## antipolar Pbca phase of Hf0.5Zr0.5O2 with Lu and Nb substituted on 12.5% and 12.5% of the cation sites, respectively, fully relaxed, single Hf12Zr12Lu4Nb4O64 SQS
r²SCAN+rVV10 results
effective coordination number around Lu: 6.8
average length of bonds to Lu: 2.225 Å
effective coordination number around Hf: 6.8
average length of bonds to Hf: 2.135 Å
effective coordination number around Zr: 6.8
average length of bonds to Zr: 2.146 Å

## bimolecular gas-phase addition step NH3 + RuOF4 → Ru(NH2)(OH)F4
transition-state theory with Eckart tunneling on r²SCAN-D4//ωB97X-D3(BJ) results
remark: not checked against measurements; spin-contaminated; needs a change of spin, so may be far slower; may be far slower at low pressure
log10 k (k in cm³ molecule⁻¹ s⁻¹, 100 °C, triplet path, high-pressure limit): -21.3
log10 k (k in cm³ molecule⁻¹ s⁻¹, 200 °C, triplet path, high-pressure limit): -19.7
log10 k (k in cm³ molecule⁻¹ s⁻¹, 300 °C, triplet path, high-pressure limit): -18.4
log10 k (k in cm³ molecule⁻¹ s⁻¹, 400 °C, triplet path, high-pressure limit): -17.4

## BBr adsorbed on the Mo(321) surface
rev-vdW-DF2 results
remark: some starts fell apart, so it may be short-lived
d_min(B–Mo), adsorbate B to surface Mo: 2.20 Å
d_min(Br–Mo), adsorbate Br to surface Mo: 2.73 Å
length of the B–Br bond in the adsorbed state: 2.09 Å

## SiH2Cl2 + SiH4 → SiH3SiHCl2 + H2 silylation transition state in the gas phase, on the singlet surface
ωB97X-D3(BJ) results
Si-H distance (shorter breaking bond): 1.64 Å
Si-H Mayer bond order (shorter breaking bond): 0.55
Si-H distance (longer breaking bond): 1.81 Å
Si-H Mayer bond order (longer breaking bond): 0.30
forming-bond distance r(Si–Si): 2.58 Å
Si-Si Mayer bond order (forming bond): 0.53

## ditantalum nitride in P-31m, trigonal, solute Cu atoms, element-rich limits at μi = μi(pure element) or where a vacancy formation energy reaches zero, other compounds neglected
r2SCAN meta-GGA results
remark: not checked against measurements
Ta-rich equilibrium activation enthalpy of interstitial diffusion, with its most stable site as the zero of energy: 3.74 eV
N-rich equilibrium activation enthalpy of interstitial diffusion, with its most stable site as the zero of energy: 5.28 eV

## C in Fd-3m, S on C's site, neutral, 1e20 defects/cm³
HSE06 (partly with r²SCAN force constants) + T-matrix and Boltzmann transport results
remark: the same calculation in r2SCAN missed its lab check; from a small supercell, whose images affect the defect strongly; the force constants are rough
κph at T = 200 K: 924 W/m-K
κph at T = 400 K: 440 W/m-K
κph at T = 600 K: 389 W/m-K

## OH/H-terminated Si(100)-(2×1), one of each per dimer, with all OH groups on the same side of the dimer row, reaction O-H* + SiMe3(NMe2) → O-SiMe3* + HNMe2 (first ligand exchange), 1.18 nm² supercell
r²SCAN+rVV10 results
remark: not checked against measurements
E_ads before reaction (negative = bound): -0.82 eV
E_rxn (separated products vs. separated reactants): -0.95 eV
reaction energy from separated reactants to adsorbed products, before desorption: -1.27 eV
E_des of the gaseous product: 0.32 eV

## gallium arsenide, point defect H(As), charge q = 0, off-site relaxation of H, quasi-interstitial beside the vacant site
HSE06 hybrid DFT results
remark: from a small supercell, whose images affect the defect strongly; rough, as an atom is too loosely held to be harmonic
on-site force constant of H along the softest direction: 0.9 eV/Å²
on-site force constant of H along the intermediate principal axis: 1.0 eV/Å²
largest eigenvalue of the on-site force-constant matrix of H: 11.8 eV/Å²

## amorphous indium gallium zinc oxide with an atomic ratio of In:Ga:Zn = 1:4:1, In atom (neighbours O at 2.06, 2.11, 2.14, 2.20, 2.28 and 2.62 Å; nearest metal Ga at 3.01 Å), pristine, quenched model 2
LAK ΔSCF on r²SCAN geometries results
remark: not checked against measurements; a learned potential made the glass
In 3d core-level binding energy shift relative to the In average in the defect-free film: -0.46 eV

## gas-phase dissociative electron attachment e⁻ + SiMe3Et → SiMe3⁻ + C2H5
PBE0-D3(BJ)//ωB97X-D3(BJ) results
remark: not checked against measurements
thermodynamic energy threshold E_thr at 0 K: 2.86 eV

## gas-phase dissociative ionization e⁻ + InF3(SMe2) → InF2(SMe2) + F⁺ + 2 e⁻
B2GP-PLYP-D3(BJ)//ωB97X-D3(BJ) results
remark: not checked against measurements
thermodynamic energy threshold E_thr at 0 K: 22.05 eV

## amorphous In-Ga-Zn oxide (In:Ga:Zn = 4:1:1), In atom (neighbours O at 2.16, 2.18, 2.32, 2.33 and 2.38 Å; H at 1.75 Å; nearest metal In at 3.20 Å; 1.75 Å from the defect) at interstitial H (charge -1; as H on metal; nearest metals In at 1.7 Å, In at 2.1 Å, In at 3.1 Å, Ga at 3.2 Å and Ga at 3.4 Å)
r²SCAN ΔSCF results
remark: not checked against measurements; a learned potential made the glass; usually not the lowest form at this charge; without the cell's charged background, about 0.2 eV higher per unit of positive charge
In 3d core-level binding energy shift relative to the In average in the defect-free film: 0.04 eV

## silicon at the (11-21)[1-100] symmetric tilt grain boundary in hcp ruthenium, one Ru atom replaced by solute per 0.84 nm² of GB, 1.9 Å from the boundary plane
r2SCAN meta-GGA results
remark: this method missed its lab check
E_seg vs. substitutional solute in bulk Ru (E_seg < 0: segregation favored): -0.43 eV

## CH4/r-TiO2(110) (clean), adsorbed as the whole molecule, 0.87 per square nanometre
HSE06-D3//r²SCAN+rVV10 results
remark: depends on the slab's thickness
adsorption energy, negative when adsorption is favourable: -0.33 eV

## H-covered Si0.75Ge0.25(001)-2×1, strained to the lattice of Si (−1.0%), reaction Si3H8(g) + H* → SiH3* + Si2H6(g) (exchange with a surface group; the molecule's Si atom gives one of its own H atoms to the leaving group, and takes the surface's) at a surface Si atom, 2.36 nm² cell
rev-vdW-DF2//r²SCAN+rVV10 results
remark: not checked against measurements; one random arrangement of the alloy
Ea (relative to the adsorbed state): 1.80 eV
apparent barrier referenced to separated reactants: 1.35 eV
ΔE‡_rev (adsorbed products): 1.86 eV
overall barrier height, largest energy difference between any state and a later, higher one, counting desorption: 1.80 eV

## gas-phase electron-impact dissociative ionization e + RuCl(CO)4 → RuCl(CO)3⁺ + CO + 2e
B2GP-PLYP-D3(BJ)//ωB97X-D3(BJ) results
remark: not checked against measurements
thermodynamic energy threshold E_thr at 0 K: 9.22 eV

## amorphous SiO2 with 4.1 OH per nm², (2,4-dimethylpentadienyl)(ethylcyclopentadienyl)ruthenium adsorbed on a full inhibitor layer of acetic acid (bound by AcOH + OH* → C2H3O2* + H2O; 3.4 per nm²), less one molecule per cell,, 1.45 nm² cell
optB88-vdW//r²SCAN+rVV10 results
remark: not checked against measurements; one patch of a glass that a learned potential made; the slab has a lower form
ΔE_ads for the molecularly adsorbed state (negative = stable): -1.06 eV

## amorphous InGaZnO4 (a-InGaZnO4), O atom (neighbours Ga at 1.82 Å (which has 4 O), In at 2.10 Å (4 O), In at 2.11 Å (6 O)), melt-quench model no. 7, without defects, 1 eV smearing, energy calibration from the experimental ZnO peak position
r²SCAN with half a core hole results
remark: such values missed their lab check; a learned potential made the glass
onset energy of the oxygen K-edge NEXAFS spectrum at the 0.25 Mb level: 532.01 eV
center of mass of the O K-edge XAS spectrum between 528 and 548 eV: 538.70 eV
position of the 1st of 4 absorption peaks at the O K edge: 533.9 eV
energy position of oxygen K-edge XANES peak 2 of 4: 537.1 eV
energy of the 3rd of 4 absorption maxima at the oxygen K edge: 538.8 eV
4th peak energy in O K-XANES (of 4 peaks): 545.5 eV

## N-doped amorphous In-Ga-O (one N_O, In:Ga = 2:1), charge +1, as N bonded to an O, with O bonded to In at 2.10 Å, In at 2.17 Å, and N bonded to Ga at 1.99 Å, Ga at 2.02 Å, In at 2.30 Å
r2SCAN meta-GGA results
remark: a learned potential made the glass
oxygen–nitrogen bond length: 1.468 Å
highest harmonic frequency from a partial Hessian of the defect atoms only: 870 cm-1
q_Bader of that O: -0.86 e
q_Bader of that N: -0.85 e

## hafnium disilicide in Cmcm, orthorhombic, Hf excess of 0.2 at.%
PBEsol + transition-state theory with r²SCAN vibrations results
remark: the same calculation in r2SCAN missed its lab check on diffusion in compounds; a lower path may exist
Arrhenius activation energy of the c-axis mass-transport diffusion coefficient of complete formula units (not a tracer coefficient) at 300 °C: 1.88 eV
log10 Dc of whole formula units (Dc in cm²/s, net transport along c, not tracer) at 100 °C: -30.7
log10 Dc of whole formula units (Dc in cm²/s, net transport along c, not tracer) at 300 °C: -21.8
log10 Dc of whole formula units (Dc in cm²/s, net transport along c, not tracer) at 400 °C: -19.4

## gas-phase EI fragmentation ZnH(OH) + e⁻ → [Zn(OH)]⁺ + H + 2e⁻
PBE0-D3(BJ)//ωB97X-D3(BJ) results
remark: not checked against measurements
thermodynamic energy threshold E_thr at 0 K: 12.04 eV

## gaseous SiCl3(NCO), name: trichloro(isocyanato)silane
ωB97M-V//ωB97X-D3(BJ) results
Cl 3p component of the MO hosting the attached electron after geometry relaxation of the anion: 38 %
Si 3s component of the MO hosting the attached electron after geometry relaxation of the anion: 29 %
Si 3p component of the MO hosting the attached electron after geometry relaxation of the anion: 24 %
proportion of the added electron's orbital lying outside the occupied shells of the free atoms at the optimized anion geometry: 5 %
RMS orbital radius of the additional electron in the relaxed negative ion: 2.1 Å

## wurtzite GaN with Y on 8.33% of the cation sites, (0001) film at -1% biaxial strain, one quasi-random Ga44Y4N48 cell
r²SCAN+rVV10 results
density ρ: 6.095 g cm⁻³
effective polar phonon frequency perpendicular to the c axis: 548 cm-1
effective polar phonon frequency along c: 509 cm-1

## clean Cu(111) surface, pentakis(dimethylamido)tantalum adsorbed on a full inhibitor layer of butanethiol (bound by BuSH → C4H9S* + ½ H2; 6.1 per nm²), 10 Pa gas pressure, 1.48 nm² cell
transition-state theory on optB88-vdW//r²SCAN+rVV10 results
remark: not checked against measurements; with estimated vibrations
log10 of the equilibrium fractional coverage by the intact molecule at 250 °C, ignoring reactions: -9.6